Computed values

A 2D sheet of CoBrCl was studied in r²SCAN (remark: without LO-TO splitting), where its highest Γ-point phonon frequency equals 248 1/cm.
HfTiN (space group Cmmm) (+2.4% axial strain in the [010] direction) was studied in r²SCAN+SOC, where its average DOS within approximately ±0.2 eV of the Fermi level equals 0.434 states/eV per atom.